Calculated properties

When O2 Ti1 in I4$_{1}$/amd, No. 141 (anatase structure, shear on the (010) plane along [100], all other stress components relaxed) is calculated with PBEsol, the Cauchy shear stress at 1.4% shear strain is 0.85 GPa, the Cauchy shear stress at 3.5% shear strain is 2.12 GPa, the Cauchy shear stress at 7% shear strain is 4.25 GPa, the Cauchy shear stress at 10.5% shear strain is 6.39 GPa and the Cauchy shear stress at 14% shear strain is 8.53 GPa.
We ran r2SCAN on an ordered alloy with S substituting for 1 of 16 Ge atoms in Ge in Fd-3m, No. 227 (cell formula Ge$_{15}$S, SG F-43m, charge 0, shear plane (111), shear direction [11-2], other σ$_{ij}$ = 0) and found that its Cauchy shear stress at 21% shear strain is 3.72 GPa, its Cauchy shear stress at 24.5% shear strain is 4.08 GPa, its Cauchy shear stress at 26.2% shear strain is 4.19 GPa, its Cauchy shear stress at 28% shear strain is 4.23 GPa, its Cauchy shear stress at 29.8% shear strain is 4.14 GPa and its Cauchy shear stress at 31.5% shear strain is 4.02 GPa.
We ran PBEsol on C1 W1 in P-6m2, No. 187 (WC prototype, relaxed (0001)[1-100] shear at fixed hydrostatic pressure P = 4 GPa, stress and strain referenced to the unsheared crystal at P) and found that its Cauchy shear stress at 17.5% shear strain is 37.6 GPa and its Cauchy shear stress at 21% shear strain is 33.9 GPa.
When Al3 Nb1 in I4/mmm, No. 139 (D0₂₂, shear (010)/[100], all other stress components relaxed) is calculated with r2SCAN, the Cauchy shear stress at 21% shear strain is 24.6 GPa, the Cauchy shear stress at 24.5% shear strain is 26.2 GPa, the Cauchy shear stress at 26.3% shear strain is 26.3 GPa, the Cauchy shear stress at 28% shear strain is 26.2 GPa, the Cauchy shear stress at 29.8% shear strain is 25.6 GPa and the Cauchy shear stress at 31.5% shear strain is 24.7 GPa.
We ran PBEsol on Nb1 P1 in I4$_{1}$md, No. 109 (NbAs-type phase, under pure shear stress on (001) along [110]) and found that its Cauchy shear stress at 1.4% shear strain is 1.59 GPa, its Cauchy shear stress at 3.5% shear strain is 3.98 GPa, its Cauchy shear stress at 7% shear strain is 7.90 GPa, its Cauchy shear stress at 10.5% shear strain is 11.4 GPa, its Cauchy shear stress at 14% shear strain is 14.3 GPa and its Cauchy shear stress at 17.5% shear strain is 16.2 GPa.
We ran RPBE on Hf1 Si2 in Cmcm, No. 63 (C49 phase (c < a < b setting), (010)[100] shear, remaining stress components relaxed to zero) and found that its Cauchy shear stress at 1.4% shear strain is 1.43 GPa, its Cauchy shear stress at 3.5% shear strain is 3.54 GPa, its Cauchy shear stress at 7% shear strain is 6.79 GPa, its Cauchy shear stress at 10.5% shear strain is 9.57 GPa, its Cauchy shear stress at 14% shear strain is 11.8 GPa and its Cauchy shear stress at 17.5% shear strain is 13.3 GPa.
When Ru in Fm-3m, No. 225 (pure shear stress on the (111) plane in the [1-10] direction) is calculated with RPBE (remark: past the first instability in r2SCAN), the Cauchy shear stress at 10.5% shear strain is 14.9 GPa, the Cauchy shear stress at 14% shear strain is 19.2 GPa, the Cauchy shear stress at 17.5% shear strain is 22.3 GPa, the Cauchy shear stress at 21% shear strain is 23.8 GPa and the Cauchy shear stress at 24.5% shear strain is 22.9 GPa.
We ran PBEsol on Co1 Si2 in Fm-3m, No. 225 (C1 fluorite lattice, fully relaxed shear along [1-10] on the (110) plane) (remark: past the first instability in r2SCAN) and found that its Cauchy shear stress at 21% shear strain is 11.5 GPa, its Cauchy shear stress at 24.5% shear strain is 13.6 GPa, its Cauchy shear stress at 28% shear strain is 15.8 GPa, its Cauchy shear stress at 31.5% shear strain is 18.6 GPa, its Cauchy shear stress at 35% shear strain is 21.4 GPa and its Cauchy shear stress at 38.5% shear strain is 24.1 GPa.
When an ordered alloy with Si substituting for 1 of 8 In atoms in In1 P1 in F-43m, No. 216 (cell formula In$_{7}$SiP$_{8}$, SG F-43m, charge 0, shear plane (111), shear direction [11-2], other σ$_{ij}$ = 0) is calculated with PBEsol, the Cauchy shear stress at 1.4% shear strain is 0.23 GPa, the Cauchy shear stress at 3.5% shear strain is 0.54 GPa, the Cauchy shear stress at 7% shear strain is 0.97 GPa, the Cauchy shear stress at 10.5% shear strain is 1.33 GPa, the Cauchy shear stress at 14% shear strain is 1.72 GPa and the Cauchy shear stress at 17.5% shear strain is 2.10 GPa.
We ran PBEsol on BN in P63mc (wurtzite structure, in shear on (0001) along [1-100], other stresses relaxed) and found that its Cauchy shear stress at 1.4% shear strain is 4.66 GPa, its Cauchy shear stress at 3.5% shear strain is 11.6 GPa, its Cauchy shear stress at 7% shear strain is 23.0 GPa, its Cauchy shear stress at 10.5% shear strain is 33.8 GPa, its Cauchy shear stress at 14% shear strain is 43.8 GPa and its Cauchy shear stress at 17.5% shear strain is 52.8 GPa.
We ran PBEsol on Cd1 Se1 in F-43m, No. 216 (pure shear stress on the (111) plane in the [1-10] direction) and found that its Cauchy shear stress at 1.4% shear strain is 0.15 GPa, its Cauchy shear stress at 3.5% shear strain is 0.39 GPa, its Cauchy shear stress at 7% shear strain is 0.75 GPa, its Cauchy shear stress at 10.5% shear strain is 1.09 GPa, its Cauchy shear stress at 14% shear strain is 1.39 GPa and its Cauchy shear stress at 17.5% shear strain is 1.63 GPa.
When Al3 Ti1 in I4/mmm, No. 139 (D0₂₂, shear (010)/[100], all other stress components relaxed) is calculated with PBEsol, the Cauchy shear stress at 21% shear strain is 20.4 GPa, the Cauchy shear stress at 24.5% shear strain is 20.9 GPa and the Cauchy shear stress at 28% shear strain is 20.3 GPa.
When As1 B1 in F-43m, No. 216 (pure shear stress on the (110) plane in the [001] direction) is calculated with PBEsol, the Cauchy shear stress at 21% shear strain is 28.8 GPa, the Cauchy shear stress at 24.5% shear strain is 31.1 GPa and the Cauchy shear stress at 28% shear strain is 30.3 GPa.
We ran PBEsol on Pd2 Si1 in P-62m, No. 189 (Fe$_{2}$P-type phase, under pure shear stress on (01-10) along [0001]) (remark: past the first instability in r2SCAN) and found that its Cauchy shear stress at 10.5% shear strain is 10.4 GPa, its Cauchy shear stress at 14% shear strain is 12.9 GPa, its Cauchy shear stress at 15.8% shear strain is 13.5 GPa and its Cauchy shear stress at 17.5% shear strain is 13.0 GPa.